Formula	Space group	Case	Functional	Remark	Result
BaN3Cl	P2_1/m, no. 11	(010) slab, film 4.4 angstroms in thickness	HISS	doubtful: it includes the strain energy of another functional's geometry	γ_surf 0.23 J m-2
RbNa2SbO4	I-42m, no. 121	(100) slab, film 14.9 angstroms in thickness	r²SCAN	-	γ_surf 0.57 J m-2
ordered Ba0.25Sr0.5Ca0.25S	Cmmm, no. 65	-	HSE06	-	mean atomic volume 27.7 Å3/atom
ordered Hf0.5Ti1.5BiP	P3m1, no. 156	(11-20) slab, film 5.5 angstroms in thickness	PBEsol+DMFT	-	maximum PM-phase persistent d-shell moment 0.168 μB; maximum instantaneous local moment of a d shell 1.643 μB; QP mass enhancement 1.159
Hf2CoNi6	-	(001) slab, ≈12-Å-thick layer with the outermost Ni substituted by Pt, indices in the ordered crystal's lattice basis	PBEsol	-	total magnetic moment per atom 0.16 μ_B/atom
W5Ag3	Immm, no. 71	(010) slab, film 11.3 angstroms in thickness	HSE06	-	computed electronic band gap 0.00 eV
scheelite-type RbO4I	-	(001) slab, film 9.7 angstroms in thickness	MVS	-	CBM depth below vacuum 4.23 eV
Ca2PtP	Amm2, no. 38	(010) slab, film 8.6 angstroms in thickness	r²SCAN	-	average nearest-neighbour interatomic distance 2.660 Å; z_max − z_min of the slab's atomic positions 6.382 Å; shortest interatomic distance 2.240 Å